Computed values

| crystal | symmetry | system | theory | remark | result |
|---|---|---|---|---|---|
| AlN | - | chlorine substituting for nitrogen, charge-state-specific ground-state geometry | r²SCAN | not checked against measurements | lowest principal elastic dipole moment at charge +2 and E_F = E_v (positive sign: defect expands the lattice) 10.5 eV; P_2 (principal elastic dipole components ordered P_1 ≤ P_2 ≤ P_3, positive = expansive), q = +2, E_F = E_VBM 10.5 eV; largest eigenvalue of the defect force-dipole tensor at charge +2, with the Fermi level at the valence band edge (positive when the defect expands the lattice) 25.1 eV |
| monoclinic ZrO2 | - | palladium substituting for zirconium, charge-state-specific ground-state geometry | DD-r2SCAN | not checked against measurements | P_min (q = 0), lowest principal value of the elastic dipole tensor P_ij (P > 0 for expansion) -12.1 eV; middle principal value of the elastic dipole tensor P_ij at q = 0 (positive = expands the crystal) -2.1 eV; P_1 in the 0 charge state (elastic dipole principal values ordered P_1 ≥ P_2 ≥ P_3, positive for dilatation of the crystal) 3.3 eV |
| monoclinic HfO2 | P2_1/c | complex of an oxygen self-interstitial and silicon substituting for hafnium, charge-state-specific ground-state geometry | HSE | not checked against measurements | lowest principal elastic dipole moment at charge -2 and E_F = E_v (positive sign: defect expands the lattice) -14.2 eV; P_2 (principal elastic dipole components ordered P_1 ≤ P_2 ≤ P_3, positive = expansive), q = -2, E_F = E_VBM -5.3 eV; largest eigenvalue of the defect force-dipole tensor at charge -2, with the Fermi level at the valence band edge (positive when the defect expands the lattice) 10.3 eV |
| alpha-quartz SiO2 | - | complex of an interstitial hydrogen atom and arsenic substituting for silicon, charge-state-specific ground-state geometry | HSE | the pair may not be bound; not checked against measurements | lowest principal elastic dipole moment at charge -2 and E_F = E_v (positive sign: defect expands the lattice) -5.7 eV; P_2 (principal elastic dipole components ordered P_1 ≤ P_2 ≤ P_3, positive = expansive), q = -2, E_F = E_VBM 8.4 eV; largest eigenvalue of the defect force-dipole tensor at charge -2, with the Fermi level at the valence band edge (positive when the defect expands the lattice) 16.6 eV |
| monoclinic InGaZnO4 | P2/m | vacancy on the oxygen sublattice, chemically ordered cations, lowest-energy relaxed structure in each charge state | DD-r2SCAN | not checked against measurements | P_min (q = 0), lowest principal value of the elastic dipole tensor P_ij (P > 0 for expansion) -9.0 eV; middle principal value of the elastic dipole tensor P_ij at q = 0 (positive = expands the crystal) -8.9 eV; P_1 in the 0 charge state (elastic dipole principal values ordered P_1 ≥ P_2 ≥ P_3, positive for dilatation of the crystal) -1.8 eV |
| monoclinic Ga2O3 | - | complex of a vacancy on the oxygen sublattice and magnesium substituting for gallium, charge-state-specific ground-state geometry | HSE | not checked against measurements | lowest principal elastic dipole moment at charge +1 and E_F = E_v (positive sign: defect expands the lattice) 5.1 eV; P_2 (principal elastic dipole components ordered P_1 ≤ P_2 ≤ P_3, positive = expansive), q = +1, E_F = E_VBM 9.1 eV; largest eigenvalue of the defect force-dipole tensor at charge +1, with the Fermi level at the valence band edge (positive when the defect expands the lattice) 11.7 eV |
| cubic Y2O3 | Ia-3 | interstitial germanium atom, lowest-energy state along the hop path | HSE | a rival form or path lies close; not checked against measurements | P_min (q = 0), lowest principal value of the elastic dipole tensor P_ij (P > 0 for expansion) 9.9 eV; middle principal value of the elastic dipole tensor P_ij at q = 0 (positive = expands the crystal) 16.6 eV; P_1 in the 0 charge state (elastic dipole principal values ordered P_1 ≥ P_2 ≥ P_3, positive for dilatation of the crystal) 24.6 eV |
| rutile SnO2 | P4_2/mnm | nitrogen substituting for oxygen, charge-state-specific ground-state geometry | HSE | not checked against measurements | lowest principal elastic dipole moment at charge -1 and E_F = E_v (positive sign: defect expands the lattice) 2.8 eV; P_2 (principal elastic dipole components ordered P_1 ≤ P_2 ≤ P_3, positive = expansive), q = -1, E_F = E_VBM 5.0 eV; largest eigenvalue of the defect force-dipole tensor at charge -1, with the Fermi level at the valence band edge (positive when the defect expands the lattice) 6.0 eV |
| hexagonal La2O3 | P-3m1 | Ti on La's site next to a vacancy of La, in the lowest form on its migration path | GGA-PBEsol | not checked against measurements | lowest principal elastic dipole moment at charge -2 and E_F = E_v (positive sign: defect expands the lattice) -6.9 eV; P_2 (principal elastic dipole components ordered P_1 ≤ P_2 ≤ P_3, positive = expansive), q = -2, E_F = E_VBM -4.2 eV; largest eigenvalue of the defect force-dipole tensor at charge -2, with the Fermi level at the valence band edge (positive when the defect expands the lattice) 2.4 eV |
| Si | - | complex of a silicon self-interstitial and substitutional indium, charge-state-specific ground-state geometry | DD-r2SCAN | - | P_min (q = 0), lowest principal value of the elastic dipole tensor P_ij (P > 0 for expansion) 9.9 eV; middle principal value of the elastic dipole tensor P_ij at q = 0 (positive = expands the crystal) 10.4 eV; P_1 in the 0 charge state (elastic dipole principal values ordered P_1 ≥ P_2 ≥ P_3, positive for dilatation of the crystal) 17.3 eV |
| GaP | - | lithium substituting for gallium, charge-state-specific ground-state geometry | DD-r2SCAN | not checked against measurements | lowest principal elastic dipole moment at charge -1 and E_F = E_v (positive sign: defect expands the lattice) -3.2 eV; P_2 (principal elastic dipole components ordered P_1 ≤ P_2 ≤ P_3, positive = expansive), q = -1, E_F = E_VBM 2.8 eV; largest eigenvalue of the defect force-dipole tensor at charge -1, with the Fermi level at the valence band edge (positive when the defect expands the lattice) 2.8 eV |
| 4H-SiC | - | complex of fluorine substituting for carbon and antisite carbon on the silicon sublattice, charge-state-specific ground-state geometry | r²SCAN | not checked against measurements | lowest principal elastic dipole moment at charge +2 and E_F = E_v (positive sign: defect expands the lattice) -14.8 eV; P_2 (principal elastic dipole components ordered P_1 ≤ P_2 ≤ P_3, positive = expansive), q = +2, E_F = E_VBM -9.5 eV; largest eigenvalue of the defect force-dipole tensor at charge +2, with the Fermi level at the valence band edge (positive when the defect expands the lattice) 9.4 eV |
| theta-Al2O3 | - | complex of an interstitial hydrogen atom and silicon substituting for aluminum, charge-state-specific ground-state geometry | r²SCAN | not checked against measurements | P_min (q = 0), lowest principal value of the elastic dipole tensor P_ij (P > 0 for expansion) -4.3 eV; middle principal value of the elastic dipole tensor P_ij at q = 0 (positive = expands the crystal) 2.9 eV; P_1 in the 0 charge state (elastic dipole principal values ordered P_1 ≥ P_2 ≥ P_3, positive for dilatation of the crystal) 5.6 eV |
| bixbyite In2O3 | Ia-3 | interstitial S, in the lowest form on its migration path | GGA-PBEsol | a rival form or path lies close; not checked against measurements | lowest principal elastic dipole moment at charge +2 and E_F = E_v (positive sign: defect expands the lattice) 13.4 eV; P_2 (principal elastic dipole components ordered P_1 ≤ P_2 ≤ P_3, positive = expansive), q = +2, E_F = E_VBM 21.5 eV; largest eigenvalue of the defect force-dipole tensor at charge +2, with the Fermi level at the valence band edge (positive when the defect expands the lattice) 26.4 eV |
| GaN | - | complex of an interstitial hydrogen atom and arsenic substituting for nitrogen, charge-state-specific ground-state geometry | r²SCAN | not checked against measurements | lowest principal elastic dipole moment at charge -1 and E_F = E_v (positive sign: defect expands the lattice) 23.5 eV; P_2 (principal elastic dipole components ordered P_1 ≤ P_2 ≤ P_3, positive = expansive), q = -1, E_F = E_VBM 23.8 eV; largest eigenvalue of the defect force-dipole tensor at charge -1, with the Fermi level at the valence band edge (positive when the defect expands the lattice) 30.4 eV |
| L12 Al3Sc | - | ruthenium substituting for scandium | GGA-PBEsol | not checked against measurements | P_min, lowest principal value of the elastic dipole tensor P_ij (P > 0 for expansion) -4.8 eV; median of the three elastic dipole tensor eigenvalues (positive when the crystal tends to expand) -4.8 eV; largest principal value of the elastic dipole tensor (positive for lattice expansion) -1.3 eV |
| C | Fd-3m | vacancy of C next to interstitial H, in its lowest form at each charge | HSEsol | - | lowest principal elastic dipole moment at charge +1 and E_F = E_v (positive sign: defect expands the lattice) 0.2 eV; P_2 (principal elastic dipole components ordered P_1 ≤ P_2 ≤ P_3, positive = expansive), q = +1, E_F = E_VBM 0.2 eV; largest eigenvalue of the defect force-dipole tensor at charge +1, with the Fermi level at the valence band edge (positive when the defect expands the lattice) 17.9 eV |
| c-BN | - | complex of a vacancy on the boron sublattice and oxygen substituting for nitrogen, charge-state-specific ground-state geometry | DD-r2SCAN | not checked against measurements | P_min (q = 0), lowest principal value of the elastic dipole tensor P_ij (P > 0 for expansion) -1.6 eV; middle principal value of the elastic dipole tensor P_ij at q = 0 (positive = expands the crystal) -1.6 eV; P_1 in the 0 charge state (elastic dipole principal values ordered P_1 ≥ P_2 ≥ P_3, positive for dilatation of the crystal) 7.4 eV |
| beta-Si3N4 | P6_3/m | interstitial chromium atom, lowest-energy state along the hop path | GGA-PBEsol | the supercell may bias an open shell's anisotropy; not checked against measurements | lowest principal elastic dipole moment at charge +1 and E_F = E_v (positive sign: defect expands the lattice) 2.9 eV; P_2 (principal elastic dipole components ordered P_1 ≤ P_2 ≤ P_3, positive = expansive), q = +1, E_F = E_VBM 5.0 eV; largest eigenvalue of the defect force-dipole tensor at charge +1, with the Fermi level at the valence band edge (positive when the defect expands the lattice) 5.0 eV |
| rutile GeO2 | P42/mnm | Ni on Ge's site, in its lowest form at each charge | HSE | the supercell may bias an open shell's anisotropy; not checked against measurements | lowest principal elastic dipole moment at charge -2 and E_F = E_v (positive sign: defect expands the lattice) 6.0 eV; P_2 (principal elastic dipole components ordered P_1 ≤ P_2 ≤ P_3, positive = expansive), q = -2, E_F = E_VBM 11.7 eV; largest eigenvalue of the defect force-dipole tensor at charge -2, with the Fermi level at the valence band edge (positive when the defect expands the lattice) 13.6 eV |
| zincblende SiGe | F-43m | complex of an interstitial oxygen atom and phosphorus substituting for germanium, atomically ordered alloy, global-minimum geometry for each charge state q | HSE | not checked against measurements | lowest principal elastic dipole moment at charge -1 and E_F = E_v (positive sign: defect expands the lattice) -3.0 eV; P_2 (principal elastic dipole components ordered P_1 ≤ P_2 ≤ P_3, positive = expansive), q = -1, E_F = E_VBM 0.0 eV; largest eigenvalue of the defect force-dipole tensor at charge -1, with the Fermi level at the valence band edge (positive when the defect expands the lattice) 1.8 eV |
| zircon-type HfSiO4 | - | vacancy on the silicon sublattice, charge-state-specific ground-state geometry | HSEsol | the same atoms are lower as another defect; the supercell may bias an open shell's anisotropy; not checked against measurements | P_min (q = 0), lowest principal value of the elastic dipole tensor P_ij (P > 0 for expansion) -3.1 eV; middle principal value of the elastic dipole tensor P_ij at q = 0 (positive = expands the crystal) 6.1 eV; P_1 in the 0 charge state (elastic dipole principal values ordered P_1 ≥ P_2 ≥ P_3, positive for dilatation of the crystal) 12.3 eV |